First-principles data

3C-SiC (space group F-43m, #216), vanadium at the C position, Q = +1 e, N_unpaired = 2, V shifted off the lattice site (quasi-interstitial with adjacent vacancy), free-carrier scattering omitted, N_defect = 1 x 10^20 cm^-3, at 300 K within the RTA by r2SCAN + T-matrix and Boltzmann transport (remark: this method missed its lab check on dopants that give free carriers; the defect's scattering is probably a little low; leaves out scattering by the defect's spin or reorientation; may not be converged in the phonon mesh) -> phonon frequency (below which 50% of the heat is carried) 1.8 THz, phonon mean free path (below which 50% of the heat is carried) 3700 nm
magnesium oxide (MgO), Na at an interstitial site, +1 charge state, 1 × 10²⁰ defects per cm³, at 300 K within the relaxation time approximation, excluding scattering by free carriers by r2SCAN + T-matrix and Boltzmann transport (remark: this method missed its lab check on dopants that give free carriers; the defect's scattering is probably a little low; may not be converged in the phonon mesh) -> phonon frequency (below which 50% of the heat is carried) 6.3 THz, phonon mean free path (below which 50% of the heat is carried) 25 nm
cubic diamond (C), Li at an interstitial site, neutral charge state, 1 unpaired electron, defect concentration 1 × 10²⁰ cm⁻³, T = 300 K, RTA by HSE06 (partly with r2SCAN force constants) + T-matrix and Boltzmann transport (remark: the same calculation in r2SCAN missed its lab check; leaves out scattering by the defect's spin or reorientation; from a small supercell, whose images affect the defect strongly) -> phonon frequency (below which 50% of the heat is carried) 7.0 THz, phonon mean free path (below which 50% of the heat is carried) 1600 nm
aluminum nitride (AlN), Si at the N position, defect charge +1, spin moment 2 μ_B, concentration 1·10²⁰ cm⁻³, RTA solution at T = 300 K, neglecting scattering by free electrons and holes by PBEsol (partly with r2SCAN force constants) + T-matrix and Boltzmann transport (remark: the same calculation in r2SCAN missed its lab check on dopants that give free carriers; the defect's scattering is probably a little low; leaves out scattering by the defect's spin or reorientation; from a small supercell, whose images affect the defect strongly; sensitive to a small gap between the defect's levels) -> phonon frequency (below which 50% of the heat is carried) 7.1 THz, phonon mean free path (below which 50% of the heat is carried) 28 nm
indium nitride (InN), C at the In position, BTE-RTA, T = 300 K, off-centre C with q = +1, n_def = 1 × 10^20 cm^-3, phonon–electron scattering omitted by r2SCAN + T-matrix and Boltzmann transport (remark: this method missed its lab check on dopants that give free carriers; the defect's scattering is probably a little low) -> phonon frequency (below which 50% of the heat is carried) 1.7 THz, phonon mean free path (below which 50% of the heat is carried) 48 nm
alpha-Ga2O3 (space group R-3c), Zn on Ga's site, charge +1, 2 unpaired electrons, no free-carrier scattering, 1e20 defects/cm³, 300 K, relaxation-time approximation by HSE06 (partly with r2SCAN force constants) + T-matrix and Boltzmann transport (remark: the same calculation in r2SCAN missed its lab check on dopants that give free carriers; the defect's scattering is probably a little low; leaves out scattering by the defect's spin or reorientation; the change in the bonds probably reaches beyond the atoms calculated) -> phonon frequency (below which 50% of the heat is carried) 2.4 THz, phonon mean free path (below which 50% of the heat is carried) 51 nm
gallium arsenide (GaAs), B at an interstitial site, -1 charge state, 1 × 10²⁰ defects per cm³, at 300 K within the relaxation time approximation, excluding scattering by free carriers by r2SCAN + T-matrix and Boltzmann transport (remark: this method missed its lab check on dopants that give free carriers; the defect's scattering is probably a little low) -> phonon frequency (below which 50% of the heat is carried) 1.1 THz, phonon mean free path (below which 50% of the heat is carried) 180 nm